With r2SCAN+rVV10, we obtain for PrTeCl (P4/nmm) an electrons per atom (filled shells, Pr 5d) of 1.8, an electrons per atom (filled shells, Te 5s) of 1.7, a band centre from the valence band top (filled shells, Te 5s) of -10.29 eV, an electrons per atom (filled shells, Te 5p) of 4.6, a band centre from the valence band top (filled shells, Te 5p) of -1.80 eV and an electrons per atom (filled shells, Cl 3p) of 5.4.
Calculations on Tl2Ca3I8 (C2/m) with r2SCAN+rVV10 yield an electrons per atom (filled shells, Tl 6s) of 2.0, a band centre from the valence band top (filled shells, Tl 6s) of -3.77 eV, an electrons per atom (filled shells, Tl 6p) of 0.9, an electrons per atom (filled shells, I 5p) of 5.6 and a band centre from the valence band top (filled shells, I 5p) of -1.35 eV.